Calculated properties

[r²SCAN+rVV10 with HSE06 band edges] Fm-3m TaN(100) on P-62m CaAgAs(10-10) (remark: this method failed a lab check: a barrier's change between two metals on one substrate): Φ_Bn = 0.16 eV, Φ_Bp = -0.10 eV
[r²SCAN with spin–orbit coupling] Ni3PdPt (#12): orbital moment of Pd with magnetisation in the [1 0 0.61] direction = 0.020 μB, orbital moment of Pt with magnetisation in the [1 0 0.61] direction = 0.091 μB, orbital moment of Pd with magnetisation in the [1 0 −0.92] direction = 0.016 μB, orbital moment of Pt with magnetisation in the [1 0 −0.92] direction = 0.095 μB
[r²SCAN with spin–orbit coupling] AgNiSe2 (#166): local orbital moment on Se for spin quantisation along the c axis = 0.007 μB, orbital moment of Se for a-axis magnetisation = 0.008 μB
[r²SCAN] Mg2AuGa3 (#25), 197Au Mössbauer spectrum: quadrupole splitting ΔE_Q of Au = 2.94 mm/s, V_zz at the Au nucleus = 27.6 ×10²¹ V/m², (V_xx − V_yy)/V_zz at the Au site = 0.16
[r²SCAN with spin–orbit coupling] VAlB4 (#71): orbital moment of V with magnetisation in the [−0.59 1 0] direction = -0.011 μB
[r²SCAN+rVV10] TlAg2IrCl6 (#148): V_zz at the Ir nucleus = 0.021 ×10²¹ V/m², (V_xx − V_yy)/V_zz at the Ir site = 0.00
[r²SCAN] amorphous Cu70Zr18Si12 (remark: a learned potential made the glass; the density missed its lab check): modulus of elasticity in tension = 97.036 GPa, mean coordination by solid-angle shells = 11.963, mean bond length by solid-angle shells = 2.671 Å
[r²SCAN] Ti3NbIr2 (Cmmm): E_above_hull = 3 meV per atom